{"formula": "glassy InGaZnO4", "case": "point defect Nb(In), average over sites, Fermi level at the valence band maximum, μ_Nb from bcc Nb and μ_In from tetragonal In", "xc": "r²SCAN", "remark": "the same calculation in HSE06 failed its lab check; a learned potential made the glass", "formation energy E^f[X^q] at q = +2 [eV]": -6.21}